Computed values

Compound  Symmetry  Case  Functional  Remark  Formation energy of a pair of neighbouring anti-site defects [eV]
ZrNiGa  P-62m  Ga and Ni on each other's sites, charge: 0  r²SCAN  -  1.15
iridarsenite (IrAs₂)  -  pair of As_Ir and Ir_As antisite defects, charge: 0  r²SCAN  -  5.14
FeTaTe3  P21/m  Fe and Ta on each other's sites, charge: 0  r2SCAN+rVV10  -  1.59
LaPt₂B (lanthanum platinum boride)  #180  pair of B_Pt and Pt_B antisite defects, charge: 0  r²SCAN  -  2.26
TlPO4  Cmcm  O and P on each other's sites, charge: 0  r²SCAN  ends as another defect, in which an exchanged atom lies far from the site that it was given  10.43
Nd2O2Se  P-3m1  O and Se on each other's sites, charge: 0  r²SCAN  -  3.75
AgCuAl₂S₄ (silver copper aluminum sulfide)  #121  pair of Ag_Cu and Cu_Ag antisite defects, charge: 0  r²SCAN  -  0.13
BaCo₂Ge₂ (barium cobalt germanide)  #139  pair of Co_Ge and Ge_Co antisite defects, charge: 0  r²SCAN  ends as another defect, in which an exchanged atom lies far from the site that it was given  2.53